DFT results

C8H28AgBiBr8N4 [P-1] by r²SCAN+rVV10 -> electron occupation of the 2p subshell per carbon atom 2.9, DOS-weighted average of E − E_VBM over occupied C 2p states -5.76 eV, electron occupation of the 2p subshell per nitrogen atom 3.7, DOS-weighted average of E − E_VBM over occupied N 2p states -8.83 eV, electron occupation of the 1s subshell per hydrogen atom 0.6, DOS-weighted average of E − E_VBM over occupied H 1s states -6.66 eV
CaRh2GeSi [P4/nmm] by r2SCAN meta-GGA -> electron occupation of the 3p subshell per silicon atom 2.9, centroid of the occupied Si 3p PDOS (E_F = 0) -3.88 eV
FeRh6Zn [P4/mmm] by r2SCAN meta-GGA -> electron occupation of the 3d subshell per iron atom 6.4, centroid of the occupied Fe 3d PDOS (E_F = 0) -3.57 eV, electron occupation of the 4d subshell per rhodium atom 8.3, centroid of the occupied Rh 4d PDOS (E_F = 0) -2.70 eV, electron occupation of the 3d subshell per zinc atom 10, centroid of the occupied Zn 3d PDOS (E_F = 0) -7.08 eV
RbLi2PuCl6 [R-3] by r²SCAN+U -> electron occupation of the 4p subshell per rubidium atom 6.0, DOS-weighted average of E − E_VBM over occupied Rb 4p states -10.21 eV, electron occupation of the 6d subshell per plutonium atom 1.8, electron occupation of the 5f subshell per plutonium atom 5.2, DOS-weighted average of E − E_VBM over occupied Pu 5f states -0.56 eV, electron occupation of the 3p subshell per chlorine atom 5.6
PtPdBiO6 [P-31c] by r2SCAN meta-GGA -> electron occupation of the 5d subshell per platinum atom 7.5, centroid of the occupied Pt 5d PDOS (E_F = 0) -4.18 eV, electron occupation of the 2p subshell per oxygen atom 4.9, centroid of the occupied O 2p PDOS (E_F = 0) -3.67 eV
Ru5CoNb2B2 [P4/mbm] by r2SCAN meta-GGA -> electron occupation of the 4d subshell per niobium atom 4.0, centroid of the occupied Nb 4d PDOS (E_F = 0) -2.98 eV, electron occupation of the 3d subshell per cobalt atom 7.4, centroid of the occupied Co 3d PDOS (E_F = 0) -3.63 eV, electron occupation of the 4d subshell per ruthenium atom 7.2, centroid of the occupied Ru 4d PDOS (E_F = 0) -3.12 eV
TiFeBa2O6 [Fm-3m] by r²SCAN+U -> electron occupation of the 5p subshell per barium atom 5.9, DOS-weighted average of E − E_VBM over occupied Ba 5p states -10.01 eV, electron occupation of the 3d subshell per iron atom 5.6, DOS-weighted average of E − E_VBM over occupied Fe 3d states -5.72 eV, electron occupation of the 3d subshell per titanium atom 2.0, DOS-weighted average of E − E_VBM over occupied Ti 3d states -2.96 eV
NpBeSrN3 [P21/m] by r2SCAN meta-GGA -> electron occupation of the 6d subshell per neptunium atom 1.8, DOS-weighted average of E − E_VBM over occupied Np 6d states -3.50 eV, electron occupation of the 5f subshell per neptunium atom 3.8, DOS-weighted average of E − E_VBM over occupied Np 5f states -1.24 eV, electron occupation of the 2p subshell per nitrogen atom 4.0, DOS-weighted average of E − E_VBM over occupied N 2p states -2.87 eV
ordered Cs0.5Li0.5MgCl3 [C2/c] by r²SCAN+rVV10 -> electron occupation of the 5p subshell per cesium atom 6.0, DOS-weighted average of E − E_VBM over occupied Cs 5p states -5.65 eV, electron occupation of the 3p subshell per chlorine atom 5.8, DOS-weighted average of E − E_VBM over occupied Cl 3p states -1.24 eV
PuMgBa2O6 [Fm-3m] by r²SCAN+U -> electron occupation of the 2p subshell per oxygen atom 4.9, DOS-weighted average of E − E_VBM over occupied O 2p states -2.48 eV
montroydite (mercury oxide) by r²SCAN+rVV10 -> electron occupation of the 5d subshell per mercury atom 9.7, DOS-weighted average of E − E_VBM over occupied Hg 5d states -5.66 eV, electron occupation of the 2p subshell per oxygen atom 5.1, DOS-weighted average of E − E_VBM over occupied O 2p states -2.67 eV
Li2Zn(CO3)2 [R-3] by r2SCAN meta-GGA -> electron occupation of the 3d subshell per zinc atom 10, DOS-weighted average of E − E_VBM over occupied Zn 3d states -4.07 eV, electron occupation of the 2p subshell per carbon atom 1.4, DOS-weighted average of E − E_VBM over occupied C 2p states -6.33 eV, electron occupation of the 2p subshell per oxygen atom 4.9, DOS-weighted average of E − E_VBM over occupied O 2p states -3.44 eV
GaCu3Ni2 [Cmcm] by r2SCAN meta-GGA -> electron occupation of the 3d subshell per nickel atom 9.0, centroid of the occupied Ni 3d PDOS (E_F = 0) -1.68 eV, electron occupation of the 3d subshell per copper atom 9.8, centroid of the occupied Cu 3d PDOS (E_F = 0) -3.05 eV, electron occupation of the 4s subshell per gallium atom 1.2, centroid of the occupied Ga 4s PDOS (E_F = 0) -7.61 eV
NiPd6Au2 [C2/m] by r2SCAN meta-GGA -> electron occupation of the 3d subshell per nickel atom 8.5, centroid of the occupied Ni 3d PDOS (E_F = 0) -2.55 eV, electron occupation of the 4d subshell per palladium atom 9.3, centroid of the occupied Pd 4d PDOS (E_F = 0) -2.46 eV, electron occupation of the 5d subshell per gold atom 9.7, centroid of the occupied Au 5d PDOS (E_F = 0) -4.07 eV
C7H6CoN4 [C2/c] by r²SCAN+rVV10 -> electron occupation of the 3d subshell per cobalt atom 7.3, DOS-weighted average of E − E_VBM over occupied Co 3d states -2.10 eV, electron occupation of the 2p subshell per carbon atom 2.8, DOS-weighted average of E − E_VBM over occupied C 2p states -5.35 eV, electron occupation of the 2p subshell per nitrogen atom 3.4, DOS-weighted average of E − E_VBM over occupied N 2p states -5.03 eV
SnGeMoO6 [P42nm] by r2SCAN meta-GGA -> electron occupation of the 5s subshell per tin atom 0.6, DOS-weighted average of E − E_VBM over occupied Sn 5s states -8.79 eV, electron occupation of the 5p subshell per tin atom 0.9, DOS-weighted average of E − E_VBM over occupied Sn 5p states -6.49 eV, electron occupation of the 4s subshell per germanium atom 0.6, DOS-weighted average of E − E_VBM over occupied Ge 4s states -9.92 eV
Ru2SrO8 [C2/c] by r2SCAN meta-GGA -> electron occupation of the 4d subshell per ruthenium atom 5.2, centroid of the occupied Ru 4d PDOS (E_F = 0) -7.02 eV, electron occupation of the 2p subshell per oxygen atom 4.7, centroid of the occupied O 2p PDOS (E_F = 0) -4.31 eV
Bi2Pb2Se2S3 [P-3m1] by r²SCAN+rVV10 -> electron occupation of the 4p subshell per selenium atom 4.4, DOS-weighted average of E − E_VBM over occupied Se 4p states -2.44 eV, electron occupation of the 3p subshell per sulfur atom 4.7, DOS-weighted average of E − E_VBM over occupied S 3p states -2.67 eV
C11H19ClNNbOSi [P-1] by r²SCAN+rVV10 -> electron occupation of the 3p subshell per chlorine atom 5.5, DOS-weighted average of E − E_VBM over occupied Cl 3p states -2.43 eV
C11H9NO2 [P-1] by r²SCAN+rVV10 -> electron occupation of the 2p subshell per nitrogen atom 3.6, DOS-weighted average of E − E_VBM over occupied N 2p states -4.24 eV
K2BaRuO4 [I-4m2] by r2SCAN meta-GGA -> electron occupation of the 3p subshell per potassium atom 5.9, DOS-weighted average of E − E_VBM over occupied K 3p states -13.14 eV, electron occupation of the 5p subshell per barium atom 5.9, DOS-weighted average of E − E_VBM over occupied Ba 5p states -12.11 eV, electron occupation of the 4d subshell per ruthenium atom 5.9, DOS-weighted average of E − E_VBM over occupied Ru 4d states -3.30 eV
UOSe [P4/nmm] by r2SCAN meta-GGA -> electron occupation of the 6d subshell per uranium atom 1.6, centroid of the occupied U 6d PDOS (E_F = 0) -4.11 eV, electron occupation of the 5f subshell per uranium atom 2.8, centroid of the occupied U 5f PDOS (E_F = 0) -0.85 eV, electron occupation of the 2p subshell per oxygen atom 4.6, centroid of the occupied O 2p PDOS (E_F = 0) -5.15 eV
MgScLa3 [C2/m] by r2SCAN meta-GGA -> electron occupation of the 5d subshell per lanthanum atom 2.6, centroid of the occupied La 5d PDOS (E_F = 0) -1.00 eV, electron occupation of the 4f subshell per lanthanum atom 0.1, centroid of the occupied La 4f PDOS (E_F = 0) -0.60 eV, electron occupation of the 3d subshell per scandium atom 1.7, centroid of the occupied Sc 3d PDOS (E_F = 0) -0.73 eV
Ca2Ni4Sb3As [P-4m2] by r2SCAN meta-GGA -> electron occupation of the 3d subshell per nickel atom 9.0, centroid of the occupied Ni 3d PDOS (E_F = 0) -1.89 eV, electron occupation of the 5s subshell per antimony atom 1.7, centroid of the occupied Sb 5s PDOS (E_F = 0) -10.03 eV, electron occupation of the 5p subshell per antimony atom 4.0, centroid of the occupied Sb 5p PDOS (E_F = 0) -3.63 eV